VTi2SiC4 (space group P3m1)
functional: PET-OMat-S (machine-learned potential)
elastic constant C44: 59.68 GPa
Poisson's ratio (Hill average): 0.336
longitudinal speed of sound in a polycrystal: 8.258 km/s
transverse speed of sound in a polycrystal: 4.100 km/s
elastic Debye temperature: 596.4 K

CdZn3S4 (space group I-42m)
functional: PET-OMat-S (machine-learned potential)
elastic constant C44: 40.07 GPa
Poisson's ratio (Hill average): 0.303
longitudinal speed of sound in a polycrystal: 4.966 km/s
transverse speed of sound in a polycrystal: 2.640 km/s
elastic Debye temperature: 315.6 K

TiNb5Ir2 (space group P-4m2)
functional: SevenNet-l3i5 (machine-learned potential)
elastic constant C44: 37.61 GPa
Poisson's ratio (Hill average): 0.417
longitudinal speed of sound in a polycrystal: 4.970 km/s
transverse speed of sound in a polycrystal: 1.872 km/s
elastic Debye temperature: 245.1 K

W2Mn3Co (space group R-3m)
functional: SevenNet-0 (machine-learned potential)
elastic constant C44: 39.90 GPa
Poisson's ratio (Hill average): 0.414
longitudinal speed of sound in a polycrystal: 5.050 km/s
transverse speed of sound in a polycrystal: 1.932 km/s
elastic Debye temperature: 281.2 K

La₂MnAlO₆ (space group P4/mmm, #123)
functional: MACE-MPA-0 (machine-learned potential)
elastic constant C44: 100.4 GPa
Poisson's ratio (Hill average): 0.356
longitudinal speed of sound in a polycrystal: 6.233 km/s
transverse speed of sound in a polycrystal: 2.947 km/s
elastic Debye temperature: 435.0 K

HfCr3N2 (space group P4mm)
functional: PET-OMat-S (machine-learned potential)
elastic constant C44: 89.45 GPa
Poisson's ratio (Hill average): 0.266
longitudinal speed of sound in a polycrystal: 6.415 km/s
transverse speed of sound in a polycrystal: 3.621 km/s
elastic Debye temperature: 538.5 K

Cd₂Zn₂STe₃ (space group R3m, #160)
functional: DFT (PBEsol)
elastic constant C44: 16.10 GPa
Poisson's ratio (Hill average): 0.340
longitudinal speed of sound in a polycrystal: 3.526 km/s
transverse speed of sound in a polycrystal: 1.735 km/s
elastic Debye temperature: 189.6 K

Nb₂IrGa₃ (space group R3̄m, #166)
functional: PET-OMat-S (machine-learned potential)
elastic constant C44: 88.35 GPa
Poisson's ratio (Hill average): 0.293
longitudinal speed of sound in a polycrystal: 5.098 km/s
transverse speed of sound in a polycrystal: 2.757 km/s
elastic Debye temperature: 364.6 K

Sn₄Pb (space group P3̄m1, #164)
functional: MACE-MPA-0 (machine-learned potential)
elastic constant C44: 4.24 GPa
Poisson's ratio (Hill average): 0.431
longitudinal speed of sound in a polycrystal: 2.532 km/s
transverse speed of sound in a polycrystal: 0.883 km/s
elastic Debye temperature: 97.81 K

MnRu₅Ga₄ (space group P4/mmm, #123)
functional: MACE-MPA-0 (machine-learned potential)
elastic constant C44: 102.0 GPa
Poisson's ratio (Hill average): 0.294
longitudinal speed of sound in a polycrystal: 5.812 km/s
transverse speed of sound in a polycrystal: 3.138 km/s
elastic Debye temperature: 434.5 K

Tl₂S (space group P3̄m1, #164)
functional: PET-OMAD-S (machine-learned potential)
elastic constant C44: 15.86 GPa
Poisson's ratio (Hill average): 0.330
longitudinal speed of sound in a polycrystal: 1.921 km/s
transverse speed of sound in a polycrystal: 0.967 km/s
elastic Debye temperature: 104.7 K

In₃Al₂P₄Sb (space group R3m, #160)
functional: SevenNet-l3i5 (machine-learned potential)
elastic constant C44: 31.24 GPa
Poisson's ratio (Hill average): 0.269
Vickers hardness (empirical estimate): 5.158 GPa
longitudinal speed of sound in a polycrystal: 5.122 km/s
transverse speed of sound in a polycrystal: 2.880 km/s
elastic Debye temperature: 322.2 K

Ta₄Hf₅ (space group P3̄m1, #164)
functional: SevenNet-0 (machine-learned potential)
elastic constant C44: 11.53 GPa
Poisson's ratio (Hill average): 0.458
longitudinal speed of sound in a polycrystal: 3.183 km/s
transverse speed of sound in a polycrystal: 0.886 km/s
elastic Debye temperature: 110.5 K

Hf₆RhSn₂ (space group P6̄2m, #189)
functional: SevenNet-0 (machine-learned potential)
elastic constant C44: 26.72 GPa
Poisson's ratio (Hill average): 0.444
longitudinal speed of sound in a polycrystal: 3.193 km/s
transverse speed of sound in a polycrystal: 1.011 km/s
elastic Debye temperature: 123.6 K

Mo₃Rh₂Cu₃ (space group R32, #155)
functional: MACE-MPA-0 (machine-learned potential)
elastic constant C44: 79.29 GPa
Poisson's ratio (Hill average): 0.355
longitudinal speed of sound in a polycrystal: 5.649 km/s
transverse speed of sound in a polycrystal: 2.679 km/s
elastic Debye temperature: 370.0 K

Ti₃Pb (space group I4/mmm, #139)
functional: PET-OMAD-S (machine-learned potential)
elastic constant C44: 58.90 GPa
Poisson's ratio (Hill average): 0.323

WSiC₂ (space group P6₃mc, #186)
functional: PET-OMAD-S (machine-learned potential)
elastic constant C44: 57.88 GPa
Poisson's ratio (Hill average): 0.347
longitudinal speed of sound in a polycrystal: 6.208 km/s
transverse speed of sound in a polycrystal: 3.001 km/s
elastic Debye temperature: 444.8 K

TaRhCoZn (space group I4̄m2, #119)
functional: SevenNet-0 (machine-learned potential)
elastic constant C44: 39.66 GPa
Poisson's ratio (Hill average): 0.428
longitudinal speed of sound in a polycrystal: 4.339 km/s
transverse speed of sound in a polycrystal: 1.538 km/s
elastic Debye temperature: 215.6 K

SnSe₃ (space group P4/nmm, #129)
functional: PET-OMat-S (machine-learned potential)
elastic constant C44: 6.95 GPa
Poisson's ratio (Hill average): 0.317

SrZrNi₂Sb₂ (space group R3m, #160)
functional: SevenNet-0 (machine-learned potential)
elastic constant C44: 24.22 GPa
Poisson's ratio (Hill average): 0.327
longitudinal speed of sound in a polycrystal: 3.896 km/s
transverse speed of sound in a polycrystal: 1.976 km/s
elastic Debye temperature: 230.8 K

Mg3AlN3 (space group P63/mmc)
functional: DFT (PBEsol)
elastic constant C44: 3.59 GPa
Poisson's ratio (Hill average): 0.423

CrTlF6 (space group R-3)
functional: DFT (PBEsol)
elastic constant C44: 5.29 GPa
largest spin moment on one atom: 0.937 μB

Hf₂Zr₂CN₃ (space group P3m1, #156)
functional: MACE-MPA-0 (machine-learned potential)
elastic constant C44: 111.8 GPa
Poisson's ratio (Hill average): 0.262
longitudinal speed of sound in a polycrystal: 6.592 km/s
transverse speed of sound in a polycrystal: 3.746 km/s
elastic Debye temperature: 537.9 K

CaTi₂In₄ (space group I4/mmm, #139)
functional: PET-OMat-S (machine-learned potential)
elastic constant C44: 33.58 GPa
Poisson's ratio (Hill average): 0.282
longitudinal speed of sound in a polycrystal: 4.026 km/s
transverse speed of sound in a polycrystal: 2.217 km/s
elastic Debye temperature: 260.5 K